Calculated properties

Task: estimate the rSCAN result for Zr2PbBa2O7 (I4/mmm, #139) (P = 10 GPa).
Answer: calculated band gap 3.95 eV

Task: estimate the r²SCAN result for Ni2Rh4WTa (C2, #5).
Answer: density 13.73 g/cm³, mean distance to the nearest neighbour 2.620 Å, lattice constant a 10.14 Å, lattice constant b 9.311 Å, lattice constant c 6.907 Å and β of the conventional cell 96.15 °

Task: estimate the rVV10 result for C7H7ClO4 (P-1, #2).
Answer: energy of formation -0.59 eV per atom

Task: estimate the SCAN+rVV10 result for SnHf2SSe5 (Cm, #8) (remark: doubtful: the gap is so narrow that the bands may be inverted).
Answer: hole mass (harmonic mean over directions) 0.503 m_e

Task: estimate the WC result for TaLuSe4 (P2/c, #13) (P = 2 GPa).
Answer: calculated band gap 0.45 eV

Q: What does r²SCAN give for Au6In5Bi (R32) (+4.5% uniaxial strain along [1-100]) (remark: doubtful)?
A: The energy relative to the unstrained cell is 6.069 meV/atom.

Task: estimate the r²SCAN result for Cu3Pt2CoMn2 (Amm2, #38).
Answer: density 11.67 g/cm³, mean distance to the nearest neighbour 2.593 Å, lattice constant a 3.822 Å, lattice constant b 7.375 Å, lattice constant c 7.568 Å and mean distance from the Cu site to its 12 nearest neighbours 2.658 Å

Q: What does rev-vdW-DF2 give for SnHfS2Se2 (C2/m)?
A: The density of states within about 0.2 eV of the Fermi level is 0.232 states/eV per atom.

Q: What does PBEsol give for AlLaSiO (P6_3mc, #186) (P = 2.5 GPa)?
A: The mean electron mass is 0.28 electron masses.

Task: estimate the optB88-vdW result for AlCrTiC (P-3m1, #164) (remark: doubtful: it includes the strain energy of another functional's geometry).
Answer: energy of formation -0.47 eV per atom

Q: What does r²SCAN give for Sn2Au3Ni6Pd (P-3m1, #164)?
A: The energy of formation is -0.03 eV per atom.

Q: What does r²SCAN give for ZnN (F-43m, #216)?
A: The density is 5.656 g/cm³, the mean distance to the nearest neighbour is 1.963 Å, the lattice constant a is 4.534 Å and the mean distance from the Zn site to its 4 nearest neighbours is 1.963 Å.

Q: What does rev-vdW-DF2 give for WMo2Se4Te2 (P3m1) (+1.2% uniaxial strain along [11-20])?
A: The volume is 22.9 Å³ per atom.

Task: estimate the MACE-MPA-0 (machine-learned potential) result for CrTa5 (P-3m1, #164) (remark: without LO-TO splitting).
Answer: top optical phonon 181 cm⁻¹

Task: estimate the AM05 result for bct elemental tin (I4/mmm, #139).
Answer: density of states within about 0.2 eV of the Fermi level 0.531 states/eV per atom, mean Fermi velocity 15.39 10⁵ m/s, shear modulus (Hill average) 13.43 GPa, Young's modulus (Hill average) 37.30 GPa, elastic constant C11 61.14 GPa and elastic constant C12 49.58 GPa
Experiment gives Sn (body-centred tetragonal, I41/amd) a Young's modulus of 55 GPa. Experiment gives Sn (β, I41/amd) a shear modulus of 18.4 GPa (293 K).

Q: What does r2SCAN+D3(BJ) give for Hf2NbSe2Te4 (P3m1) (+1.5% biaxial strain in the (0001) plane)?
A: The density of states within about 0.2 eV of the Fermi level is 0.373 states/eV per atom, the energy relative to the unstrained cell is 3.469 meV/atom and the mean in-plane stress, positive in tension is 1.493 GPa.